Calculated properties

HSE gives the point defect Rb_Cs (site 2 of 2) in Cs3As2Cl9 [P-3m1] (on 1 of 6 sublattice sites) a substitution energy of 0.19 eV. r²SCAN predicts that the point defect C_N (next to 3 Ta and 3 Ti) in Ti2TaW2N5 [P3m1] (on 1 of 20 sublattice sites) has a substitution energy of 1.90 eV. r²SCAN gives the point defect Li_Si in zircon-type ZrSiO4 (on 1 of 6 sublattice sites) a substitution energy of 10.82 eV. PET-OMat-S (machine-learned potential) predicts that the point defect Tl_Ga in VGa2Al8 [P-1] (on 1 of 6 sublattice sites) has a substitution energy of 1.21 eV. r2SCAN+rVV10 predicts that the point defect Al_Pt (7-fold site) in Nb4Pt5Sn5 [P1] (on 1 of 10 sublattice sites) (remark: doubtful: it includes the strain energy of another functional's geometry) has a substitution energy of 3.66 eV. HSE predicts that the point defect Cd_Mn in CsMnF4 [P4/n] (on 1 of 4 sublattice sites) has a substitution energy of 3.14 eV. r²SCAN predicts that Se substituting for P (site 1 of 2) in SrP [P-62m] (1 in 18) has a substitution energy of -0.44 eV. r²SCAN predicts that the point defect Al_Mg (site 1 of 3) in Mg5ZnGa6 [Immm] (on 1 of 15 sublattice sites) has a substitution energy of 0.36 eV. BLYP predicts that the point defect Sb_Cd (site 1 of 3) in Cd3In2GeO8 [P1] (on 1 of 6 sublattice sites) (remark: doubtful: it includes the strain energy of another functional's geometry) has a substitution energy of 0.34 eV. HSE predicts that the point defect W_Zr in Sr2ZrAlO6 [Fm-3m] (on 1 of 4 sublattice sites) has a substitution energy of -2.30 eV. r²SCAN predicts that the point defect O_S in AgCd2TlS4 [I-42m] (on 1 of 16 sublattice sites) has a substitution energy of -0.24 eV. r²SCAN gives the point defect Fe_Ni in TaNi3 [Pm-3n] (on 1 of 24 sublattice sites) a substitution energy of 0.44 eV. LDA gives the point defect Pt_Sn in Cu2HgSnS4 [I-42m] (on 1 of 5 sublattice sites) (remark: doubtful: it includes the strain energy of another functional's geometry) a substitution energy of 1.54 eV. r²SCAN predicts that the point defect Cr_Rh in NaRhSe2 [R-3m] (on 1 of 7 sublattice sites) has a substitution energy of -0.97 eV. r²SCAN predicts that the point defect Cs_Ba (next to 6 Ba, 3 Pt and 4 Si) in Ba2PtSi [Amm2] (on 1 of 16 sublattice sites) has a substitution energy of 1.11 eV. PET-OMat-S (machine-learned potential) gives As substituting for Nb in L12 NbRu3 [Pm-3m] (1 in 8) a substitution energy of 1.45 eV.